{"formula": "AlGa₅P₂As₄", "sg": "C2/m", "xc": "SevenNet-l3i5 (machine-learned potential)", "remark": "doubtful: the cell and its end members may not have kept one structure", "energy of mixing ΔE_mix (reference states: Al₃PAs₂ and Ga₃PAs₂, both in space group Immm) [meV atom⁻¹]": -6.173}